First-principles data

Formula & Case & Theory & Remark & Isotropic ⁶⁷Zn hyperfine coupling [MHz] & Principal ⁶⁷Zn hyperfine value (smallest in size) [MHz] & Principal ⁶⁷Zn hyperfine value (middle in size) [MHz] & Principal ⁶⁷Zn hyperfine value (largest in size) [MHz] \\
\hline
amorphous gallium zinc oxide with an atomic Ga:Zn ratio of 1:2 & Zn atom (neighbours O at 1.98, 1.98, 2.02 and 2.36 Å; nearest metal Zn at 2.81 Å; 1.38 Å from the defect) at an O vacancy (charge +1; the missing O was bonded to 1 Ga and 2 Zn; nearest metals Zn at 1.4 Å, Ga at 1.8 Å, Zn at 3.0 Å, Zn at 3.3 Å and Ga at 3.4 Å) & LAK on r2SCAN geometries & not checked against measurements; a learned potential made the glass; the isotropic part lacks core polarization; this form is never the stable one in HSE06 & 51.9 & 42.9 & 50.4 & 62.5 \\
amorphous InGaZnO4 quenched at 270 K/ps & Zn atom (neighbours O at 1.94, 2.00, 2.06 and 2.20 Å; nearest metal Zn at 3.11 Å; 2.09 Å from the defect) at an O vacancy (charge +1; the missing O was bonded to 2 In and 2 Zn; nearest metals Zn at 1.8 Å, In at 2.0 Å, Zn at 2.1 Å, In at 2.4 Å and Ga at 3.4 Å) & HSE06 on r2SCAN geometries & not checked against measurements; a learned potential made the glass; it may ionize in a larger cell; the isotropic part lacks core polarization; this form is never the stable one in HSE06 & 65.7 & 62.6 & 63.6 & 70.8 \\
amorphous indium gallium zinc oxide with an atomic ratio of In:Ga:Zn = 1:3:6 & Zn atom (neighbours O at 1.88, 1.91, 1.95 and 2.32 Å; nearest metal Ga at 2.95 Å; 4.86 Å from the defect) at an O vacancy holding one H (charge 0; as H on metal; the missing O was bonded to 1 Ga and 3 Zn; nearest metals Ga at 1.8 Å, Zn at 2.0 Å, Zn at 2.0 Å, Zn at 2.6 Å and In at 3.3 Å) & DFT (r2SCAN) & not checked against measurements; a learned potential made the glass; the isotropic part lacks core polarization; this form is never the stable one in HSE06 & 9.5 & 9.2 & 9.3 & 10.2 \\
amorphous Ga-Zn oxide (Ga:Zn = 1:5) & Zn atom (neighbours O at 1.91, 1.92 and 1.95 Å; nearest metal Zn at 2.89 Å; 1.85 Å from the defect) at an O vacancy (charge +1; the missing O was bonded to 1 Ga and 2 Zn; nearest metals Ga at 1.7 Å, Zn at 1.9 Å, Zn at 2.0 Å, Ga at 3.1 Å and Zn at 3.2 Å) & HSE06 on r2SCAN geometries & not checked against measurements; a learned potential made the glass; the isotropic part lacks core polarization; this form is never the stable one in HSE06 & 36.4 & 30.2 & 31.7 & 47.4 \\